Simulation summary

Formula  Symmetry  System  Theory  Remark  Result
gaseous Ni(CNMe)⁺  -  doublet, cation of: (methyl isocyanide)nickel  ωB97X-D3(BJ)  -  q$_{Hirshfeld}$(Ni) 0.62 e; Hirshfeld charge on the methyl isocyanide ligand 0.38 e; Hirshfeld N$_{α}$ − N$_{β}$ for the Ni atom 0.98; Hirshfeld spin population on the methyl isocyanide ligand 0.02
the reaction CHNH* → HCN* + H* on Si-terminated ZrSi2(021) (axes c < a < b)  -  -  optB88-vdW//rev-vdW-DF2  the same calculation in rev-vdW-DF2 missed its lab check  activation energy from the adsorbed reactant 1.22 eV
ZrO$_{2}$ in the tetragonal P42/nmc structure with Er replacing 6.25% of the cations, charge-balanced by vacancies on 1.56% of the O sites  -  in-plane lattice fixed to the polar phase's (111) plane at -2% biaxial strain, most stable orientation of this phase, one Zr$_{30}$Er$_{2}$O$_{63}$ special quasirandom structure  r2SCAN+rVV10  -  Z*(Er), mean 3.99 e; Z*(Zr), mean 5.41 e; Z*(O), mean -2.70 e
bare wurtzite ZnO(10-10)  -  etch step HBr(g) → Br (on 1 Zn) + H (on 1 O) (HBr splitting its H-Br bond, starting over Zn and O), 1.34 nm² cell  r2SCAN+rVV10  charges from the smooth valence density  total QTAIM charge of the gas-derived atoms with the reaction products adsorbed 0.07 e
dissociation of adsorbed RuO$_{3}$ into adsorbed RuO$_{2}$ and O on Si-precovered Ru(0001) (15.7 Si atoms per nm²)  -  in-plane cell area 1.02 nm²  optB88-vdW//rev-vdW-DF2  the same calculation in rev-vdW-DF2 missed its lab check on clean surfaces' barriers; the surface itself rearranges; an adsorbed state may be short-lived; the barrier may be far too high, as the path may not begin at the reactant's lowest pose; the layer is metastable; only an estimate, as no saddle converged  activation energy from the adsorbed reactant 0.59 eV
the reaction CHCHCHCH* → CHCHCCH* + H* on Si-terminated hexagonal MoSi2(10-11)  -  -  harmonic transition-state theory on r2SCAN+rVV10//rev-vdW-DF2  the same calculation in rev-vdW-DF2 missed its lab check on barriers  log10 k$_{fwd}$ (s⁻¹) at 200 °C 6.3; log10 k$_{fwd}$ (s⁻¹) at 300 °C 7.6; log10 k$_{fwd}$ (s⁻¹) at 400 °C 8.4; log10 of the site-normalized backward rate constant in s⁻¹ at unit coverages, 300 °C 2.6
rutile titanium(IV) oxide  P4$_{2}$/mnm, No. 136  Ag$_{Ti}$ defect, M$_{tot}$ = 1 μ_B at q = -2, M$_{tot}$ = 0 μ_B at q = -3  r2SCAN meta-GGA  depends on the cell's size; such energies were too low in their lab check  vertical PL energy, conduction band electron captured by the defect at q = -2 0.42 eV; vertical photoionisation energy for electron release from charge state -3 1.70 eV
a-In–Ga–Zn–O with cation ratio In:Ga:Zn = 5:1:6  -  In atom (bonded to 5 O; 3.94 Å from the defect) at interstitial H (charge -1; as H on metal; nearest metals Zn at 1.7 Å, In at 2.0 Å, In at 2.8 Å, In at 3.0 Å and Zn at 3.1 Å)  r2SCAN meta-GGA  such values missed their lab check, which had only other elements; a learned potential made the glass; usually not the lowest form at this charge  C_Q(¹¹⁵In) -150 MHz; electric field gradient asymmetry parameter 0.83
a free-standing (100) film of 3 cation layers cut from tetragonal (P42/nmc) Hf0.5Zr0.5O2  -  indexed on a 3.6 × 3.6 × 5.2 Å cell, Hf and Zr in alternate planes, bare  r2SCAN+rVV10  not checked against measurements; the film left that phase as it relaxed, and what it became depends on the search  average nearest-neighbour bond length in cation plane 1 starting from the higher-vacuum-level face 2.077 Å; average nearest-neighbour bond length in cation plane 2 starting from the higher-vacuum-level face 2.107 Å; average nearest-neighbour bond length in cation plane 3 starting from the higher-vacuum-level face 2.078 Å
interstitial O in a stack of amorphous HfO2 between TaN(001) electrodes with 4.8 more O per nm²  -  1.9 Å from the electrode's outer plane at interface 2, 8.0×10¹³ per cm²  LAK  one site in one model  change in the electrode's Bader electron count caused by the defect -1.15; charge state of the O atom by Bader charge partitioning -1.30 e
the aqueous cleavage of the Si-O bond of Si((CH2)3NH2)(OH)2-OSiH3 (a cluster model of a low-k film or a silane's monolayer) by water  -  3 further explicit waters, in pure water, associative path  PBE0-D3(BJ)/SMD//B3LYP-D4  this method missed its lab check  Δ‡G at 25 °C (greatest increase from the reactants or any preceding local minimum) 68.9 kJ/mol; per-bond log10 TST rate (rate in s⁻¹) in water alone at T = 25 °C 0.7
OH* dissociation to H* and O* on the Ni/Si-terminated NiSi(111) surface  -  -  harmonic transition-state theory on rev-vdW-DF2  this method missed its lab check on barriers  log10 k$_{fwd}$ (s⁻¹) at 200 °C 3.9; log10 k$_{fwd}$ (s⁻¹) at 300 °C 5.3; log10 k$_{fwd}$ (s⁻¹) at 400 °C 6.3; log10 of the site-normalized backward rate constant in s⁻¹ at unit coverages, 300 °C 1.1